Ca3N4OTi2 [Immm], non-spin-polarized by r2SCAN+rVV10 → formation energy from the elements -1.98 eV/atom